Computed values

the transition state in the aqueous cleavage of the In-N bond of InCl2(H2O)-NH2 (a cluster model of InN) by OH⁻, 3 further explicit waters, etchant at 1 mol/L, hydrolysis; at this point: In-N breaks | ωB97M-V/SMD//B3LYP-D4 | In-N Wiberg bond order (bond to the leaving group) 0.08 | intrinsic atomic orbital charge on the central In 1.31 e | intrinsic atomic orbital charge on the leaving N -0.84 e